TaSe2 (P-6m2) (+3.6% shear strain between [1-100] and [0001]) was studied in rev-vdW-DF2, where its mean density of states in a window of roughly ±0.4 eV centred on EF equals 0.680 states/eV per atom.

ordered ZrSe1.2Te0.8 (P-3m1, no. 164) (-0.5% biaxial strain parallel to (0001)) was studied in r2SCAN meta-GGA, where its mean density of states in a window of roughly ±0.4 eV centred on EF equals 0.228 states/eV per atom.

Within DFT-LDA, Hf3NbC2Si2 (P-6m2, no. 187) is found to have a mean density of states in a window of roughly ±0.4 eV centred on EF of 0.393 states/eV per atom.

Ni5Cu7 (P3m1, no. 156) (external pressure of 4.5 GPa) was studied in SOGGA, where its mean density of states in a window of roughly ±0.4 eV centred on EF equals 0.927 states/eV per atom, its spin polarization ratio near the Fermi energy equals -33.47 % and its largest on-site spin moment equals 0.449 μB.

MgMnSe2 (P4/mmm, no. 123) (external pressure of 10 GPa) was studied in WC (remark: not the ground state), where its mean density of states in a window of roughly ±0.4 eV centred on EF equals 0.388 states/eV per atom, its spin polarization ratio near the Fermi energy equals -18.47 % and its largest on-site spin moment equals 3.828 μB.

Within HSE06 hybrid DFT, Co3RuNi4Si4 (Cc, no. 9) (remark: doubtful: the cells may be in different spin or electronic states, so their differences needn't come from the stated change) is found to have a mean density of states in a window of roughly ±0.4 eV centred on EF of 0.483 states/eV per atom.

Within r2SCAN+rVV10, YNi4B (P6/mmm) (at 2.5 GPa) is found to have a mean density of states in a window of roughly ±0.4 eV centred on EF of 0.550 states/eV per atom.

Nb2Mo2Cr6CoNi (P2/m, no. 10) was studied in GGA-PBEsol, where its mean density of states in a window of roughly ±0.4 eV centred on EF equals 1.197 states/eV per atom.

Within mTASK, C2H6Cu (P21/c) is found to have a mean density of states in a window of roughly ±0.4 eV centred on EF of 0.080 states/eV per atom.

Within GGA-PBEsol, Ba6ScPbO2 (P4/mmm) (P4/mmm order with 67% unlike pairs) is found to have a mean density of states in a window of roughly ±0.4 eV centred on EF of 1.060 states/eV per atom and an energy relative to the ordered Fm-3m structure of -3.220 meV/atom.

Pd4Co4Si3Ge (I4mm, no. 107) (same cell size and shape as Pd4Pt4Si3Ge) was studied in optB88-vdW, where its mean density of states in a window of roughly ±0.4 eV centred on EF equals 1.090 states/eV per atom and its largest on-site spin moment equals 0.000 μB.

NbSn3Se6Te2 (P3m1) was studied in DFT-LDA, where its mean density of states in a window of roughly ±0.4 eV centred on EF equals 0.613 states/eV per atom.